Computed values

At the r2SCAN+U level, La2CrO6 [C2/c] shows a density of 5.51 g/cm3 and an energy above the convex hull of competing phases of -81 meV/atom.

At the DFT-r2SCAN level, Dy2IrAg [P21/m] (no spin) shows a density of 11.56 g/cm3 and an electronic density of states at the Fermi level N(E_F) of 0.697 per eV per atom.

According to r2SCAN+U, CuCo2AuO4 [P-6m2] has a density of 8.80 g/cm3 and an energy above the convex hull of competing phases of 33 meV/atom.

Measurements on SnO2 (P42/mnm) find a density of 7 g/cm³ (288 to 298 K) and a cohesive energy of 1381.1 kJ/mol, or 4.7714 eV per atom (standard enthalpy of atomisation at 298 K). At the DFT-r2SCAN level, tin(IV) oxide [Pbca] shows a density of 6.61 g/cm3, an energy above the convex hull of competing phases of 62 meV/atom and a cohesive energy (E_coh) of 4.79 eV/atom.

At the DFT-r2SCAN level, BONH2 [P2_12_12_1] shows a density of 2.31 g/cm3, an energy above the convex hull of competing phases of 5 meV/atom and a cohesive energy (E_coh) of 4.94 eV/atom.

According to DFT-r2SCAN, Ti7B10N2 [R-3m] has a density of 4.72 g/cm3, an energy above the convex hull of competing phases of 13 meV/atom, a cohesive energy (E_coh) of 6.75 eV/atom and an electronic density of states at the Fermi level N(E_F) of 0.15 per eV per atom.

At the r2SCAN+rVV10 level, MgPbCs2Te4 [Fddd] shows a density of 4.74 g/cm3, an energy above the convex hull of competing phases of 157 meV/atom and a cohesive energy (E_coh) of 2.86 eV/atom.

According to DFT-r2SCAN, VCoGe [F-43m] has a density of 7.41 g/cm3, an energy above the convex hull of competing phases of -95 meV/atom and a cohesive energy (E_coh) of 4.80 eV/atom.

According to r2SCAN+rVV10, GaGeAsSe [R3m] has a density of 5.04 g/cm3 and a cohesive energy (E_coh) of 3.57 eV/atom.

According to DFT-r2SCAN, aluminium orthovanadate [P-1] has a density of 4.25 g/cm3 and a cohesive energy (E_coh) of 6.07 eV/atom.

According to DFT-r2SCAN, Ag2BiZn2AlTe2O12 [I41/acd] has a density of 6.74 g/cm3, an energy above the convex hull of competing phases of 54 meV/atom and a cohesive energy (E_coh) of 4.03 eV/atom.

At the r2SCAN+rVV10 level, Bi2CaO4 [P4_2/mbc] shows a density of 6.55 g/cm3 and a cohesive energy (E_coh) of 4.54 eV/atom.

At the DFT-r2SCAN level, V3Sr2Ba2TlO12 [R-3m] shows a density of 5.30 g/cm3, an energy above the convex hull of competing phases of 12 meV/atom and a cohesive energy (E_coh) of 5.83 eV/atom.

At the r2SCAN+rVV10 level, NbZr2Te7 [I4/mmm] shows a density of 7.55 g/cm3, an energy above the convex hull of competing phases of 21 meV/atom, a cohesive energy (E_coh) of 4.42 eV/atom and an electronic density of states at the Fermi level N(E_F) of 0.02 per eV per atom.

According to r2SCAN+U, VO4B [P3] has a density of 1.93 g/cm3 and an energy above the convex hull of competing phases of 71 meV/atom.

At the DFT-r2SCAN level, TaHf3Sc8N12 [C2/m] shows a density of 7.62 g/cm3, an energy above the convex hull of competing phases of 26 meV/atom, a cohesive energy (E_coh) of 6.96 eV/atom and an electronic density of states at the Fermi level N(E_F) of 0.22 per eV per atom.